DD-RSH-CAM gives a Ce-for-Mo substitution in 2H-MoSe2 [No. 194] (remark: not checked against measurements) a zero-phonon line energy E_ZPL for capture of an electron by the defect with charge -1 of 0.72 eV, a Franck–Condon relaxation energy on electron trapping by the -1 charge state of 0.06 eV, a luminescence peak if a centre of charge -1 captures an electron radiatively of 0.66 eV and a photoluminescence linewidth at 300 K for recombination of a conduction-band electron with the defect in charge state -1 of 0.13 eV.
r²SCAN+rVV10 predicts that a single W adatom on a coherently strained Pd bilayer on a substrate of Cu(100) (remark: this method missed its lab check on metal adatoms; a lower site may have been missed; the adatom is metastable, as it's lower once it enters or rearranges the surface; the adatom is partly embedded, or the surface buckles under it; the added element's arrangement is assumed) has an E_b of the adatom relative to the free atom (negative = bound) of -7.670 eV.